First-principles data

According to GGA-PBE, Cd<sub>2</sub>ZnCl<sub>6</sub> (space group P-3m1) (+4.5% uniaxial strain along [11-20]) has an electron effective mass of 0.72 electron masses.
According to r²SCAN+rVV10, Mo<sub>2</sub>CSi (space group R-3m) has a volume of 12.8 Å³ per atom.
According to GGA-PBEsol, BaSrNb2O6 (space group P4/mmm) (-1.5% biaxial strain in the (001) plane) (remark: doubtful) has an energy relative to the unstrained cell of 7.601 meV/atom.
According to LDA, ordered Zn<sub>0.75</sub>Hg<sub>0.25</sub>Te (space group P6<sub>3</sub>mc) has an electron effective mass of 0.06 electron masses.
According to r²SCAN, TiWO5 (space group Pmn21) has a calculated band gap of 1.19 eV.
According to GGA-PBEsol, Hg<sub>2</sub>AsI (space group P3m1) has a density of states within about 0.2 eV of the Fermi level of 0.296 states/eV per atom and a mean Fermi velocity of 6.659 10⁵ m/s.
At the GGA-PBEsol level, Ti<sub>2</sub>Ag (space group I4/mmm) shows a volume of 16.5 Å³ per atom.
At the r²SCAN level, RbOH (space group Cmcm) shows a calculated smallest direct gap of 3.880 eV.
According to GGA-PBE, ordered Sn<sub>0.2</sub>Si<sub>0.8</sub>C (space group I-4m2) has a shear modulus (Hill average) of 153.3 GPa, a Young's modulus (Hill average) of 363.1 GPa, an elastic constant C11 of 432.8 GPa, an elastic constant C12 of 25.33 GPa and an elastic constant C13 of 119.4 GPa.
According to r²SCAN+rVV10, SnReSe<sub>4</sub> (space group P3m1) (at 2 GPa) has a calculated band gap of 0.00 eV.
According to vdW-DF-cx, LiSe2NbO7 (space group Cmcm) has a formation energy of -1.53 eV per atom.
In experiments on C (diamond, Fd-3m), the band gap is 5.5 eV (298 K). According to LDA, lonsdaleite (C) has a calculated band gap of 3.20 eV.
According to GGA-PBE, Sb<sub>2</sub>Se<sub>2</sub>Te (space group R-3m) (+2% biaxial strain in the (0001) plane) (remark: doubtful: the gap is so narrow that the bands may be crossed or inverted) has a calculated smallest direct gap of 0.095 eV.
At the WC level, Fe<sub>2</sub>CoNi (space group P4/mmm) shows a density of states within about 0.2 eV of the Fermi level of 1.176 states/eV per atom, a mean Fermi velocity of 2.393 10⁵ m/s, a spin polarisation near the Fermi level of -74.87 % and a largest spin moment on one atom of 2.655 μB.
At the PET-OMat-S (machine-learned potential) level, HfNb<sub>2</sub>N<sub>3</sub> (space group P2/m) (at 15 GPa) shows a volume of 10.7 Å³ per atom.
At the PET-OMat-S (machine-learned potential) level, α-NbPd<sub>3</sub> (+2.4% biaxial strain in the (100) plane, other dimensions held) shows an energy relative to the unstrained cell of 22.17 meV/atom and a mean in-plane stress, positive in tension of 8.752 GPa.